With ωB97M-V//ωB97X-D3(BJ), we obtain for gaseous Ti(NHMe)(NMe2)3 (name: tris(dimethylamido)(methylamido)titanium) a cation energy change on optimisation from the neutral molecule's geometry of -0.73 eV.
With ωB97M-V//ωB97X-D3(BJ), we obtain for gaseous YCl3(py) (name: trichloro(pyridine)yttrium) a cation energy change on optimisation from the neutral molecule's geometry of -1.05 eV and a ΔE_relax (anion, neutral geometry → anion geometry) of -0.44 eV.